DFT results

compound	system	theory	remark	result
zircon-type O₄SiZr	Zn interstitial	DD-RSH-CAM	this charge state isn't settled	distance from the Zn atom to its nearest neighbour, O (charge +2) 1.89 Å; distance from the Zn atom to its nearest neighbour, O (charge +1) 1.92 Å; distance from the Zn atom to its nearest neighbour, O (charge 0) 2.00 Å; distance from the Zn atom to its nearest neighbour, O (charge -1) 2.02 Å; distance from the Zn atom to its nearest neighbour, O (charge -2) 1.92 Å; distance from the Zn atom to its nearest neighbour, Si (charge -4) 2.36 Å
tausonite (O₃SrTi)	Zn replacing Ti	DFT-HSE06	-	distance from the Zn atom to its nearest neighbour, O (charge 0) 1.98 Å; displacement of the Zn atom from the lattice site (charge 0) 0.10 Å